Simulation summary

Task: estimate the PBEsol result for a neutral Sn vacancy in SnGe3 [P-4m2] (32-atom cell, Sn-rich) (remark: doubtful: it includes the strain energy of another functional's geometry).
Answer: defect formation enthalpy ΔHf 2.42 eV

Q: What does HSE06@PBE give for the Vac_Se⁰ defect in NaGaSe₂ [I4/mcm] (32-atom simulation cell)?
A: The calculated widest gap in the density of states around EF is 1.954 eV and the calculated gap between the highest occupied and lowest unoccupied levels is 1.954 eV.